Calculated properties

amorphous Sr–Ta–Zr–O (14.1 at.% Sr, 11.2 at.% Ta, 10.8 at.% Zr and 63.8 at.% O) by r²SCAN+rVV10 (remark: a learned potential made the glass) -> density ρ 5.89 g/cc
amorphous Al70Si30 oxynitride with 39% N by r²SCAN+rVV10 (remark: a learned potential made the glass; this method failed its lab check; its conductivities tend to be low) -> k<sub>AF</sub> (T = 100 K) 0.528 W/(m K), k<sub>AF</sub> (T = 150 K) 0.847 W/(m K), k<sub>AF</sub> (T = 200 K) 1.09 W/(m K), k<sub>AF</sub> (T = 250 K) 1.27 W/(m K), k<sub>AF</sub> (T = 400 K) 1.58 W/(m K), k<sub>AF</sub> (T = 500 K) 1.69 W/(m K)
amorphous Sb24Se28Te28S20 by r²SCAN+rVV10 (remark: a learned potential made the glass) -> density ρ 5.02 g/cc
amorphous SbTeS (atomic ratio Sb:Te:S = 59:12:29) by r²SCAN+rVV10 (remark: a learned potential made the glass) -> density ρ 5.233 g/cc, elastic modulus (E) 23.663 GPa, average CN 2.720, average bond length 2.728 angstrom, formation energy E<sub>f</sub> -0.039 eV/atom
amorphous Si56N44 at 2.608 g/cm³ by r²SCAN+rVV10 (remark: a learned potential made the glass; this method failed its lab check; its conductivities tend to be low) -> harmonic Allen-Feldman heat conductivity at 300 K 1.01 W/(m K), coefficient of thermal diffusivity at 300 K 0.546 mm²/s
amorphous Hf–La–Al–Ta–O (13.4 at.% Hf, 11.3 at.% La, 9.1 at.% Al, 2.5 at.% Ta and 63.7 at.% O) by r²SCAN+rVV10 (remark: a learned potential made the glass) -> harmonic lattice specific heat C<sub>V</sub> at 500 K 0.391 J/(g K), harmonic lattice specific heat C<sub>V</sub> at 600 K 0.404 J/(g K)
amorphous As48Se52 by r²SCAN+rVV10 (remark: a learned potential made the glass) -> harmonic lattice specific heat C<sub>V</sub> at 100 K 0.225 J/(g K), harmonic lattice specific heat C<sub>V</sub> at 150 K 0.269 J/(g K), harmonic lattice specific heat C<sub>V</sub> at 200 K 0.290 J/(g K), harmonic lattice specific heat C<sub>V</sub> at 250 K 0.301 J/(g K), harmonic lattice specific heat C<sub>V</sub> at 300 K 0.308 J/(g K), harmonic lattice specific heat C<sub>V</sub> at 400 K 0.315 J/(g K)
amorphous Ti–Hf–O (29.3 at.% Ti, 4 at.% Hf and 66.7 at.% O) by r²SCAN+rVV10 (remark: a learned potential made the glass) -> harmonic lattice specific heat C<sub>V</sub> at 100 K 0.204 J/(g K), harmonic lattice specific heat C<sub>V</sub> at 150 K 0.333 J/(g K), harmonic lattice specific heat C<sub>V</sub> at 200 K 0.435 J/(g K), harmonic lattice specific heat C<sub>V</sub> at 250 K 0.513 J/(g K), harmonic lattice specific heat C<sub>V</sub> at 300 K 0.570 J/(g K), harmonic lattice specific heat C<sub>V</sub> at 400 K 0.644 J/(g K)
amorphous Al70Si30 oxynitride with 32% N by r²SCAN+rVV10 (remark: a learned potential made the glass; this method failed its lab check; its conductivities tend to be low) -> k<sub>AF</sub> (T = 600 K) 1.76 W/(m K)
amorphous TiO<sub>2</sub>, Ga incorporated on the Ti site, avg. over sites by r²SCAN (remark: the same calculation in HSE06 failed its lab check; a learned potential made the glass) -> transition level ε(0/-1) measured from the VBM 0.49 eV, transition level ε(-1/-2) measured from the VBM 2.92 eV, transition level ε(-2/-3) measured from the VBM 3.08 eV, transition level ε(-1/-3) measured from the VBM 3.00 eV
amorphous Zr–Ta–Ti–O (17.3 at.% Zr, 7.7 at.% Ta, 7.1 at.% Ti and 67.9 at.% O) by r²SCAN+rVV10 (remark: a learned potential made the glass; this method failed its lab check; its conductivities tend to be low) -> k<sub>AF</sub> (T = 100 K) 0.440 W/(m K), k<sub>AF</sub> (T = 150 K) 0.627 W/(m K), k<sub>AF</sub> (T = 200 K) 0.764 W/(m K), k<sub>AF</sub> (T = 250 K) 0.864 W/(m K), k<sub>AF</sub> (T = 400 K) 1.03 W/(m K), k<sub>AF</sub> (T = 500 K) 1.08 W/(m K)
amorphous Hf–Ti–O (30 at.% Hf, 3.3 at.% Ti and 66.7 at.% O) by r²SCAN+rVV10 (remark: a learned potential made the glass) -> density ρ 8.976 g/cc, elastic modulus (E) 148.337 GPa, average number of nearest neighbors per cation 6.310, average bond length 2.086 angstrom, formation energy E<sub>f</sub> -3.689 eV/atom